Simulation summary

Calculations on Al3 As1 P2 [Pmn2₁, No. 31] with HSE06@PBE yield a calculated smallest direct gap of 2.006 eV.
With PET-OMat-S (machine-learned potential), we obtain for As3 Hg1 Na1 Sb1 Sc3 [R3m, No. 160] a volume of 29.1 Å³/atom.
With DFT-HSE06, we obtain for a (11-20) slab of C2 Si1 Ti1 [P3m1, No. 156] (thickness t = 9.7 Å) an ionization potential of 4.64 eV.
Calculations on substitutional Ta on the Nb site in Cu1 Nb1 [P6₃/mmc, No. 194] (1 of 16 replaced) with DFT-PBE (remark: doubtful: it includes the strain energy of another functional's geometry) yield a substitution energy of 0.02 eV.